* WS$_{2}$, atomically thin sheet, two layers, parallel, S over S: PW91 E$_{vac}$ − E$_{VBM}$ 5.6 eV